DFT results

We ran PBEsol at r2SCAN's lattice on a defect pair of a C-on-O substitution and an Y-on-Hf substitution (C_O–Y_Hf) in o-HfO2 (Pca21) (charge state -1, 4-fold coordinated O site, C1 symmetry) and found that its d(C–O) at the defect is 1.575 angstrom.